Calculated properties

initially bare Ge(100), with buckled dimers (p(2×2)), then modified (added Cl: 12.5 per nm²), recoil ejection of Cl from the surface, kick along the outward normal to the Cl atom, which has 1 Cl-Ge bond to the surface and is outermost, 1.28 nm² cell at 0 K, one trajectory after a recoil of 4.793 eV
functional: r2SCAN molecular dynamics
kinetic energy of the chlorine atom's motion normal to the surface at 10.25 fs into the trajectory: 4.13 eV
kinetic energy of the chlorine atom's motion normal to the surface at 22.34 fs into the trajectory: 2.98 eV
kinetic energy of the chlorine atom's motion normal to the surface at 36.59 fs into the trajectory: 1.98 eV
kinetic energy of the chlorine atom's motion normal to the surface at 53.71 fs into the trajectory: 1.27 eV
kinetic energy of the chlorine atom's motion normal to the surface at 73.73 fs into the trajectory: 0.89 eV
kinetic energy of the chlorine atom's motion normal to the surface at 100.05 fs into the trajectory: 0.69 eV

ZrO2(-111) (monoclinic), bare then modified, O ⟶ 2 Cl at 0.8 nm⁻², recoil ejection of Cl from the surface, kick along the outward normal to the Cl atom, which has 2 Cl-Zr bonds to the surface and lies 0.16 Å below the highest atom, 1.33 nm² cell at 0 K, one trajectory after a recoil of 6.208 eV
functional: r2SCAN molecular dynamics
kinetic energy of the chlorine atom's motion normal to the surface at 9.18 fs into the trajectory: 5.59 eV
kinetic energy of the chlorine atom's motion normal to the surface at 19.38 fs into the trajectory: 4.52 eV
kinetic energy of the chlorine atom's motion normal to the surface at 28.8 fs into the trajectory: 3.71 eV
kinetic energy of the chlorine atom's motion normal to the surface at 41.38 fs into the trajectory: 2.93 eV
kinetic energy of the chlorine atom's motion normal to the surface at 55.44 fs into the trajectory: 2.35 eV
kinetic energy of the chlorine atom's motion normal to the surface at 68.3 fs into the trajectory: 1.99 eV